PBE run on CsCl-type MnZn, neutral point defect V_Zn, 32 atoms per supercell finished: density of states within about 0.4 eV of the Fermi energy = 0.601 states/eV per atom, net spin magnetization integrated over the cell = 0.000 Bohr magnetons, maximum spin magnetic moment on a single atom = 3.485 Bohr magnetons
PBEsol run on BaSrTi2O6 (space group #99), point defect N_O (site 3 of 4), 1 in every 18 substituted finished: unit-cell edge length a = 3.941 Å, unit-cell edge length c = 7.975 Å, mean dopant–neighbour distance over the 2 closest atoms = 1.979 Å, ΔV/V (per-atom volumes) = 0.644 %
PBE run on HfWO4 (space group P4/mmm), (101) surface, 8.7 Å film finished: mean nearest-neighbor separation = 2.078 Å, slab thickness d between the centres of the outermost atoms = 7.643 Å, minimum interatomic distance = 1.938 Å
LDA run on fluorite-type CoSi2(111), 12.3 Å thick film finished: density of states within about 0.2 eV of the Fermi energy = 0.522 states/eV per atom
PBE run on TaW3Si8 (space group #69), neutral point defect V_W (site 1 of 2), 24 atoms per supercell finished: average outward movement of the atoms coordinating the defect site = -0.031 Å, largest displacement of a host atom = 0.045 Å
PBE run on GaB5As6 (space group #8), neutral point defect V_B (site 3 of 5), 36-atom cell, chemical potentials of the pure elements finished: E_f = 0.9 eV
PBE run on Ta2VC3(001) (space group #71), 9.2 Å thick film (remark: doubtful) finished: density of states within about 0.2 eV of the Fermi energy = 0.573 states/eV per atom
LDA run on In3P2Sb(11-20) (space group #156), 4.3 Å thick film finished: electron affinity χ = 3.7 eV